| crystal | system | theory | remark | E_B(Zn 2p3/2) (adsorbate-free surface E_vac = 0, calibrated to one experimental line) [eV] |
|---|---|---|---|---|
| fluorinated wurtzite ZnO(10-10) slab, 11.9 F per nm² | surface Zn atom (bonded to O and 2 F, and to Cl of the adsorbate; 1.3 Å below the adsorbate-free surface's top heavy atom) beside reacted SiCl4 (split into Cl3Si (on O) and Cl (on Zn)), adsorbed at a surface density of 0.75 × 10¹⁴ per cm² | r2SCAN ΔSCF on r2SCAN+rVV10 geometries | its lab check passed, but had no case like this; the surface is metastable, as it has a lower form; its calibration, in a metal, may not carry over; other products may be lower | 1028.68 |